Computed values

[LAK on r2SCAN+rVV10 geometries] Ta-substituted 2H-WSe₂ (P63/mmc, 4.17% of W replaced, N_Ta = 6.7×10²⁰ cm⁻³), bulk layered host at its undoped r2SCAN+rVV10 lattice constants, regularly spaced neutral dopants, without spin-orbit effects (remark: not checked against measurements): calculated band gap E_g of the undoped host = 1.201 eV
[r2SCAN-D4/SMD//B3LYP-D4] wet-etch step in which aqueous OH⁻ breaks the Si-O bond of the SiO₂ cluster model Si(OH)₃-OSiH₃, 1 M etchant, 2 more waters treated explicitly, associative channel (remark: this method missed its lab check; the change with temperature is unreliable): log10 of the Eyring rate constant per bond (s⁻¹) at 80 °C and 1 M etchant = 5.3
[r2SCAN-D4/SMD//B3LYP-D4 with no outer waters and a literature proton hydration energy] the aqueous half-reaction [Ru(NH3)3(H2O)3]³⁺ + e⁻ ⇌ [Ru(NH3)3(H2O)3]²⁺ (remark: the same calculation in ωB97M-V/SMD missed its lab check; the method's mean absolute error on like measurements is 0.26 V): standard electrode potential relative to the standard hydrogen electrode (SHE) = 0.20 V
[optB88-vdW//rev-vdW-DF2] reaction Rh(Me-amd)(CO)* → Rh(Me-amd)* + CO* on Si-terminated MnP-type RhSi(011) (axes b < a < c), Me-amd: N,N'-dimethylacetamidinate (remark: the same calculation in rev-vdW-DF2 missed its lab check): forward activation barrier from the adsorbed reactant = 1.19 eV
[r2SCAN on r2SCAN+rVV10 geometries] Ir(111)-(2×2) with 0.25 ML of O in fcc sites, O atom (bonded to C, and to Ir of the surface) of intact adsorbed hexafluoroacetylacetone (enol), at a coverage of 0.98/nm² (remark: a bond of the surface opens): net Bader charge of the oxygen atom in the ground state = -1.09 e, Bader charge of O with the core hole (hole charge included) = -0.72 e, extra electrons in the adsorbate's Bader volumes with the core hole relative to the ground state (overestimate of charge transfer) = 0.81
[r2SCAN+rVV10] β-Si3N4(0001) with 6.0 NH2 and 6.0 NH per nm², band of the scissor of NH2 bonded to Si (2 modes per cell) at the reacting site after the step N-H* + HfCp(NMe2)3 → N-Hf(C5H5)(NMe2)2* + HNMe2, 1.5 nm² cell (remark: not checked against measurements; the product may have lower forms): absolute IR intensity A per cell (E-field perpendicular to the surface) = 26 km/mol
[r2SCAN+rVV10] pristine (100) surface of TiN, reaction [C2H6N]* + Mo(PhEt)2 → [C2H6N]Mo(PhEt)* + PhEt (Mo(PhEt)2 = bis(ethylbenzene)molybdenum) at a full inhibitor layer of bis(dimethylamino)dimethylsilane (bound by SiMe2(NMe2)2 → SiC4H12N* + C2H6N*; 1.1 per nm²), less one molecule per cell,, A = 1.78 nm² per cell (remark: not checked against measurements; from a constrained structure, not a true saddle; its electronic state is in doubt; the true top may be higher): activation energy E_a referenced to the adsorbed state = 2.15 eV
[PBEsol] 4H-SiC [P63mc], interstitial vanadium (V, which isn't a vacancy), in the lowest form on its migration path (remark: not checked against measurements): defect relaxation volume in charge state +2 at E_F = E_VBM = 9.6 Å3, relaxation volume in charge state +2 with the Fermi level at the conduction band minimum = 10.0 Å3
[HSE06] rutile SnO2 [P42/mnm], In on Sn's site next to interstitial H, in its lowest form at each charge (remark: the supercell may bias an open shell's anisotropy; not checked against measurements): lowest principal elastic dipole moment at charge +1 and E_F = E_v (positive sign: defect expands the lattice) = 1.0 eV, middle of the three eigenvalues of the elastic dipole P, charge state q = +1, Fermi level pinned at the VBM, P > 0 for expansion = 10.3 eV, largest principal value of the elastic dipole tensor in charge state +1 with the Fermi level at the VBM (positive for lattice expansion) = 17.5 eV
[HSE06] Ge4Se3S [P-1], As on Se's site, an ordered alloy, on the 2i site with 3 Ge neighbours at a mean 2.57 Å, with the pure elements as reservoirs (remark: not checked against measurements): formation energy ΔE_f with the Fermi level at the center of the bandgap = 0.88 eV, equilibrium charge state for a mid-gap Fermi level = -1 e, energy of formation for net charge 0 with the electron chemical potential at the VBM = 1.45 eV, energy of formation for net charge -1 with the electron chemical potential at the VBM = 1.61 eV
[rev-vdW-DF2//r2SCAN+rVV10] initially bare RuAl(110), after adsorbing 1.0 Br per nm², reaction Br(g) → Br(surface), 1.00 nm² cell (remark: r2SCAN+rVV10 missed its lab check; r2SCAN+rVV10's magnetism here may be an artefact): average reaction energy from zero to this coverage = -3.40 eV
[PBEsol] Mo₇₂N₁₈O₁₀ in the amorphous state, prepared by the melt-quenching technique (remark: a learned potential made the glass): typical distance from O to the nearest atom of the same element = 2.65 Å, typical nearest-neighbor distance d_NN from O sites to N atoms = 2.76 Å, typical nearest-neighbor distance d_NN from O sites to Mo atoms = 2.03 Å, typical distance from N to the nearest atom of the same element = 3.03 Å, typical nearest-neighbor distance d_NN from N sites to Mo atoms = 2.03 Å, typical distance from Mo to the nearest atom of the same element = 2.58 Å
[B2GP-PLYP-D3(BJ)//ωB97X-D3(BJ)] gas-phase dissociative electron attachment e⁻ + ZnMe(hfac) → ZnMe⁻ + hfac, hfac: hexafluoroacetylacetonato (remark: not checked against measurements): thermochemical reaction threshold ΔE(0 K) = 3.88 eV
[LDA] tetragonal (P42/nmc) ZrO₂:Sr with Sr at a cation-site fraction of 3.12% and compensating V_O at an O-site fraction of 1.56%, coherent with the (001) plane of the polar phase at -1% biaxial strain, in its own most stable orientation, one SQS supercell (Zr₃₁SrO₆₃) (remark: the same calculation in r2SCAN+rVV10 missed its lab check): mean strain-clamped static permittivity, electronic plus ionic = 40.1, strain-clamped static relative permittivity normal to the film, fourfold axis perpendicular to the film normal = 51.0, lowest principal low-frequency permittivity at constant strain, electronic plus ionic = 21.9, middle eigenvalue of the static dielectric tensor at fixed strain = 45.0, highest principal static k value at fixed strain = 53.2
[HSE06-D3(BJ)//r2SCAN+rVV10] amorphous Al₂O₃ surface with an OH density of 7.2 nm⁻², reaction O-H* + WF6 → O-WF5* + HF at a full inhibitor layer of bis(dimethylamino)dimethylsilane (bound by SiMe2(NMe2)2 + H* → SiC4H12N* + C2H7N; 1.8 per nm²), A = 1.11 nm² per cell (remark: not checked against measurements; one patch of a glass that a learned potential made; the slab has a lower form; the top may be a constrained point on the way into the layer): apparent barrier (transition state vs. separated reactants) = 0.06 eV, shift of the transition-state energy by the inhibitor, inhibited less uninhibited surface, each at its best site = 0.76 eV
[RPBE on r2SCAN geometries] Ag_Ta substitutional defect in amorphous Ru₃₇Ta₃₇N₂₆, averaged over the different sites (remark: not checked against measurements; a learned potential made the glass; some hops differ from the host atom's; only 2 sites gave a value; sites were chosen for an easy hop of the host's atom): binding energy to a neighboring Ta vacancy (positive = attractive) = -0.29 eV, vacancy-assisted diffusion activation energy measured from the Ta self-diffusion value (difference of migration barriers, less the binding to the vacancy) = -0.96 eV
[HSE06 on r2SCAN geometries] InGaZnO₄ (amorphous), Zn atom (neighbours O at 1.92, 1.94 and 1.99 Å; nearest metal Ga at 2.90 Å; 4.47 Å from the defect) with the most spin in its sphere at an O vacancy holding one H (charge 0; as H on metal; the missing O was bonded to 3 In and 1 Ga; nearest metals Ga at 1.7 Å, In at 2.0 Å, In at 2.3 Å, In at 2.5 Å and Ga at 3.4 Å) (remark: not checked against measurements; a learned potential made the glass; the isotropic part lacks core polarization; this form is never the stable one in HSE06): isotropic HFCC of ⁶⁷Zn = 344 MHz, ⁶⁷Zn hyperfine coupling A_xx (smallest-magnitude principal value) = 333 MHz, intermediate-magnitude principal value of the ⁶⁷Zn hyperfine tensor = 334 MHz, ⁶⁷Zn hyperfine principal value (largest in magnitude) = 364 MHz
[rev-vdW-DF2] Ni(CH2CHCH) adsorbed on Si-terminated NiSi2(111): closest Ni(ads)–Si(surf) contact = 2.19 Å, shortest bond from adsorbate Ni to surface Ni = 2.50 Å, closest C(ads)–Si(surf) contact = 1.90 Å, d_max(Ni-C) within the adsorbate = 2.08 Å, C–H bond length in the adsorbate = 1.10 Å, max. C-C bond length (adsorbate) = 1.52 Å
[transition-state theory on rev-vdW-DF2//r2SCAN+rVV10] methyl-functionalized amorphous SiO₂ (model of SiOCH) with 2.8 Si-CH₃/nm² and 1.4 OH/nm², reaction C5H9O2* + H2 → tBuCOOH + H* at a full inhibitor layer of pivalic acid (bound by tBuCOOH + OH* → C5H9O2* + H2O; 0.7 per nm²), at a gas pressure of 10 Pa, in a 1.45 nm² simulation cell (remark: r2SCAN+rVV10 missed its lab check on layers' densities and losses; one patch of a glass that a learned potential made; the slab may have a lower form): k_B T² d ln k/dT for the reaction from the adsorbed state at 250 °C = 1.72 eV, log10(k/s⁻¹) from the adsorbed state at 250 °C = -7.4, lg(k_rev/s⁻¹), T = 250 °C = 4.3, log10 γ (γ = reaction probability per collision) at 250 °C = -19.3
[rev-vdW-DF2] splitting of CHCHCHCHC* into co-products CHCHCHC* and CH* on the (111) face of rhodium (remark: this method missed its lab check): forward activation barrier from the adsorbed reactant = 1.15 eV
[PBEsol] LaOs2B2 [Fddd], r2SCAN structure, axes a < b < c: G/A (ballistic) across (001) = 0.338 ×10¹⁵ S/m², G/A (ballistic) across (100) = 0.207 ×10¹⁵ S/m², G/A (ballistic) across (010) = 0.333 ×10¹⁵ S/m², G/A (ballistic) across (110) = 0.258 ×10¹⁵ S/m², G/A (ballistic) across (101) = 0.274 ×10¹⁵ S/m², G/A (ballistic) across (011) = 0.348 ×10¹⁵ S/m²
[HSE06 on r2SCAN geometries] monoclinic-phase HfO₂(1̄11) without adsorbates, one impact of a neutral 35 eV Ar atom, incident along the normal, aimed at a point 0.1 Å from the highest Hf atom, on a line that passes 1.69 Å from O at the top and 0.10 Å from Hf 0.9 Å below the top, slab at 0 K, at the moment of the greatest force on the projectile (remark: not checked against measurements; one trajectory, not a mean): E_pot − E_pot(slab at rest, projectile at ∞) = 28.61 eV
[r2SCAN+rVV10] a free-standing (101) film of 5 cation layers cut from tetragonal (P42/nmc) ZrO2, indexed on a 3.6 × 3.6 × 5.2 Å cell, at +3% biaxial strain, bare (remark: not checked against measurements; it may have no barrier to the lower form; only metastable; the k-mesh can miss a band edge): energy from the valence band maximum to the vacuum level (average of both surfaces) = 6.93 eV, E_vac − E_CBM averaged over both faces = 2.67 eV, calculated energy band gap (counting any surface states) = 4.26 eV
[r2SCAN] MoSi₂ [I4/mmm, #139], interstitial O: point-defect relaxation volume from a 225-site supercell calculation = 11.0 Å3, separation between the defect atom and its nearest Si neighbour = 1.79 Å, QTAIM charge of the O defect atom = -1.67 e